a shorted FeCAP made of (001)-oriented Pca21 Hf0.5Zr0.5O2 and (100)-oriented, oxygen-terminated RuO2 electrodes (8 cation planes thick, ordered alloy, rutile RuO2 strained to fit the film, abrupt single-domain model, polarization counted from cubic fluorite, with 1/2 O added and 1/2 H added for each outermost cation at its top interface, polarized toward the top interface) was studied in TASK on r2SCAN+rVV10 geometries (remark: not checked against measurements; sensitive to spin; sensitive to spin in the reference capacitor; the reference film became distorted at an interface), where its shift of the top interface's electron barrier from the stoichiometric interface's equals 1.91 eV.
Ba-doped polar orthorhombic Hf0.75Zr0.25O2 (Pca2₁) with Ba on 6.25% of cation sites and charge-compensating vacancies on 3.12% of O sites (stress-free, one quasi-random Hf23Zr7Ba2O62 cell) was studied in r2SCAN meta-GGA (remark: not checked against measurements), where its Hill bulk modulus equals 184 GPa and its Hill shear modulus equals 98 GPa.
the aqueous oxidation of the Ge-Ge bond of GeH(OH)2-GeH3 (a cluster model of germanium) by ClO⁻ (3 further explicit waters, etchant at 1 mol/L, multistep oxidation) was studied in r2SCAN-D4/SMD//B3LYP-D4 (remark: this method missed its lab check; the change with temperature is unreliable; only the oxidant's O transfer was searched, and its Cl transfer may be much faster; ωB97M-V's barriers for Ge and SiGe are far above those from measured etch rates), where its log10 of the Eyring rate per bond in s⁻¹ (80 °C, 1 mol/L of etchant) equals 5.1.
Within HISS, an O vacancy near the interface of nitrided SiO2 on 4H-SiC(11-20) (5.3 Å into the amorphous SiO2 from interface 1, at a site bonded to 2 Si, Fermi level at the VBM of 4H-SiC, against O2 molecules) (remark: one site in one model; not checked against measurements) is found to have a formation energy (charge +2) of 6.31 eV, a formation energy (charge +1) of 6.63 eV and a formation energy (charge 0) of 6.07 eV.
Within r2SCAN meta-GGA, an O atom (of a hydroxyl; neighbours Zn at 1.91 Å (which has 4 O), Zn at 1.94 Å (4 O), Zn at 2.13 Å (5 O); H at 0.994 Å; 0.99 Å from the defect) at interstitial H (charge -1; as a hydroxyl; nearest metals Zn at 2.0 Å, Zn at 2.3 Å, Zn at 2.5 Å, Zn at 2.5 Å and Zn at 2.8 Å) in a-InZnO (In:Zn = 1:5) (remark: not checked against measurements; a learned potential made the glass; it may ionize in a larger cell; metals trap two of the electrons, and in HSE06 such forms are almost never as stable as charge +1; without the cell's charged background, about 0.2 eV higher per unit of positive charge; with the core hole its sign may differ) is found to have an initial-state O 1s binding-energy shift (relative to its element's mean in the defect-free film) of 0.60 eV and an initial-state O 1s binding-energy shift (relative to the same atom without the defect) of 0.52 eV.
A Tc substitutional on Ga in wurtzite gallium(III) nitride (charge +2, spin 1, about C3v symmetry, nucleus: Tc with 4 N at 1.90 to 1.92 Å, part of the defect and with the most spin) was studied in r2SCAN on HSE06 geometries (remark: transition-metal guests' couplings missed their lab check; the orbital term is left out, and may be large), where its isotropic ⁹⁹Tc hyperfine coupling a equals -242 MHz and its axial ⁹⁹Tc hyperfine coupling b (A∥ = a + 2b) equals 9.44 MHz.
Within r2SCAN ΔSCF, an O atom (bonded to 3 Hf at 2.03 to 2.11 Å; 3.6 Å into the amorphous HfO2 from the electrode's outer plane) in a stack of TiN(111)/a-HfO2/TiN(111) stack with 5.2 extra O atoms per nm² (remark: atoms' shifts narrowly missed their lab check; one small model of the interface; the stack has a lower, rebuilt form; the shift's zero is unsure by a few tenths of an eV) is found to have a core-level O 1s binding-energy shift (relative to the mean line 3 to 5.5 Å from the metal in the amorphous HfO2) of -0.11 eV.
The reaction H2O(g) → O(surface) + H2(g) on initially clean Ir(100) after adsorption of 20.4 O atoms per nm² (1.18 nm² cell) was studied in rev-vdW-DF2//r2SCAN+rVV10 (remark: r2SCAN+rVV10 missed its lab check; a rebuilt layer, which a real surface needn't reach; r2SCAN+rVV10's magnetism here may be an artefact; this coverage is unstable against its neighbours, or a lower structure was missed), where its mean reaction energy (from zero up to this coverage) equals 1.09 eV.
Within PBE0-D3(BJ)//ωB97X-D3(BJ), the gas-phase ion-pair formation e⁻ + MnCp(CO)(N2) → MnCp(N2)⁻ (as loosely held pieces) + CO⁺ + e⁻ (remark: not checked against measurements; a ground state's spin is unsure) is found to have a thermochemical threshold energy at 0 K of 14.39 eV.
Within r2SCAN with HSE06 band edges, Ba_Sn in inverse spinel zinc orthostannate (space group #91) (in the growth that favours it most, with chemical potentials relative to the elements of -5.59 eV for Ba and -3.41 eV for Sn) (remark: not converged with the cell's size; not checked against measurements) is found to have a formation energy with Fermi level at valence band top (charge +3) of 4.08 eV, a formation energy with Fermi level at valence band top (charge +1) of 5.16 eV, a formation energy with Fermi level at valence band top (charge -1) of 7.43 eV, a formation energy with Fermi level at valence band top (charge -2) of 9.38 eV and a formation energy with Fermi level in mid gap of 5.79 eV.
V_Zn in zinc selenide (ZnSe) (net spin 0 μB at charge 0 and 1 μB at charge -1, in a metastable form at charge -1) was studied in r2SCAN meta-GGA (remark: the spin is unsure; one charge would lose its carrier to a band; this method missed its lab check), where its transition level above valence band (0/-1) equals -0.07 eV and its transition level below conduction band (0/-1) equals 1.94 eV.
Within r2SCAN meta-GGA, the 12 O atoms (those within 4 Å of the defect) at an O vacancy (charge 0; the missing O was bonded to 2 Ga and 1 Zn; nearest metals Ga at 1.6 Å, Zn at 1.8 Å, Ga at 2.3 Å, Ga at 2.5 Å and Zn at 3.4 Å) in a-GaZnO (Ga:Zn = 2:1) (remark: not checked against measurements; a learned potential made the glass) is found to have a mean initial-state O 1s binding-energy shift (relative to the same atoms without the defect) of 0.16 eV.
Within DFT (PBEsol), perovskite-phase SrZrO3 with 1 indium and 1 niobium co-substituted for zirconium in every 8 formula units (lowest arrangement found, stress-free, space group P-1, pseudocubic axes a ≤ b ≤ c, single domain at 0 K and fixed strain) (remark: not checked against measurements) is found to have a permittivity between fields of ±1 MV/cm (along a) of 48.4, a polarization induced by 1 MV/cm (along a) of 4.20 μC/cm² and an energy density stored at 1 MV/cm (along a) of 2.08 J/cm³.
Within HSE06 hybrid DFT, N_O-Mg_In in bixbyite indium oxide (space group #206) (charge +2, spin 1, on the In site with 6 O at a mean 2.19 Å, about C1 symmetry, nucleus: In with 5 O at 2.09 to 2.19 Å and 1 N at 2.55 Å, 2.55 Å from the atom with the most spin) (remark: the isotropic part lacks core polarization) is found to have a principal ¹¹⁵In hyperfine value (smallest in size) of -10.1 MHz, a principal ¹¹⁵In hyperfine value (middle in size) of -27.3 MHz and a principal ¹¹⁵In hyperfine value (largest in size) of -28.5 MHz.
nitrogen substituting for oxygen together with added hydrogen near the amorphous SiO2/amorphous InGaZnO4 interface (6.3 Å into the amorphous InGaZnO4 from interface 2) was studied in r2SCAN meta-GGA (remark: one site in one model; includes a wider rearrangement of the stack; an unsure charge correction; its depth differs with its charge; the passivant doesn't stay bonded at the defect; not checked against measurements), where its passivation reaction energy (negative if exothermic) exchanging atoms with H2 molecules (Fermi level at mid-gap of amorphous InGaZnO4) equals -1.73 eV.
Within PBE0-D3(BJ)//ωB97X-D3(BJ), Ti(CH3O)2Cl2 + CH3OH → Ti(CH3O)3Cl + HCl (gas-phase protonolysis) (remark: the same calculation in ωB97M-V missed its lab check on activation energies; the saddle lies below the separated products) is found to have an activation enthalpy at 298 K (from separated reactants, singlet path) of 3.9 kJ/mol.
Within HISS, V_O near the Al2O3/GaAs(001) interface (As-terminated GaAs) (2.5 Å into the amorphous Al2O3 from interface 1, the upper As-terminated (001) face of GaAs against Al2O3, total charge +1, reaction: H in the O vacancy → the vacancy + H on a nearby anion) (remark: one path at one site in one model; the products have a lower arrangement; not checked against measurements) is found to have a reverse barrier of 0.80 eV and a reaction energy (final less initial state) of 1.50 eV.
Within RPBE on r2SCAN geometries, Ga_Zr substitutional defect in amorphous Ni50Zr50 (mean over sites) (remark: not checked against measurements; a learned potential made the glass; only 2 sites gave a value) is found to have a substitution energy (against bulk Ga and bulk Zr) of -0.48 eV.
Within r2SCAN meta-GGA, one impact of a neutral 25 eV Cl atom on (100)-oriented Si slab with a 2×1 reconstruction and every dimer atom singly terminated by F (incident along the normal, aimed at a point 0.1 Å from the highest Si atom, on a line that passes 0.59 Å from F 1.5 Å above the top and 0.10 Å from Si at the top, slab at 0 K, at the moment of the greatest force on the projectile) (remark: not checked against measurements; one trajectory, not a mean) is found to have a potential energy (relative to the slab at rest and the projectile far away) of 8.15 eV.
Within RPBE on r2SCAN+rVV10 geometries, a short-circuited metal-insulator-metal stack of Ir(110), monoclinic P21/c ZrO2(001) and Ir(110) (8 cation planes thick, clamped to the polar phase's lattice, twofold axis a along the polar phase's long axis, fcc Ir strained to fit the film, abrupt single-domain model) (remark: the same calculation in HSE06 missed its lab check) is found to have an electron barrier (mean of both interfaces) of 1.25 eV and a hole barrier (mean of both interfaces) of 2.51 eV.
Within TASK, substitutional indium (In_Hf) near the interface in an amorphous HfO2-on-In3GaZn2O8 stack, both layers amorphous (5.6 Å into the amorphous HfO2 from interface 2, at a site bonded to 6 O) (remark: one site in one model; involves a charge at which the stack's own anions bond to each other; the same calculation in HSE06 missed its lab check) is found to have an effective correlation energy U (charge 0) of -0.26 eV.
Within ωB97X-D3(BJ), the gas-phase abstraction Ir(acac)(CO)2 + F → Ir(CH3C(O)CHC(CH2)O)(CO)2 + HF (acac: acetylacetonate) is found to have a Hirshfeld charge on the Ir in the first product of 0.09 e, a F-H distance (new bond in the second product) of 0.93 Å, a F-H Mayer bond order (new bond in the second product) of 0.97 and a Hirshfeld charge on the F in the second product of -0.22 e.
The reaction O-H* + GeCl4 + NH3 → O-GeCl3* + NH3·HCl (first ligand exchange) on α-cristobalite SiO2(101) at a hydroxyl coverage of 4.9 nm⁻² (one OH per silanol Si) (1.63 nm² cell) was studied in transition-state theory on r2SCAN+rVV10 (remark: this method missed its lab check on barriers; the products lie above the transition state), where its log10 of the rate constant of crossing the barrier in s⁻¹ (from the adsorbed state, 100 °C) equals 8.5, its log10 of the rate constant of crossing the barrier in s⁻¹ (from the adsorbed state, 200 °C) equals 9.0, its log10 of the rate constant of crossing the barrier in s⁻¹ (from the adsorbed state, 300 °C) equals 9.3 and its log10 of the rate constant of crossing the barrier in s⁻¹ (from the adsorbed state, 400 °C) equals 9.5.
Within r2SCAN meta-GGA, a Ga atom (with a share of the trapped electrons; neighbours O at 1.88, 1.89 and 1.90 Å; nearest metal Ga at 2.51 Å; 2.52 Å from the defect) at interstitial H (charge -1; as a hydroxyl; nearest metals Zn at 2.5 Å, Ga at 2.5 Å, Ga at 2.5 Å, Ga at 2.6 Å and Ga at 2.8 Å) in a-GaZnO (Ga:Zn = 5:1) (remark: not checked against measurements; a learned potential made the glass; metals trap two of the electrons; includes a lasting rearrangement of the glass; without the cell's charged background, about 0.2 eV higher per unit of positive charge; with the core hole its sign may differ) is found to have an initial-state Ga 1s binding-energy shift (relative to its element's mean in the defect-free film) of -0.12 eV and an initial-state Ga 1s binding-energy shift (relative to the same atom without the defect) of 0.44 eV.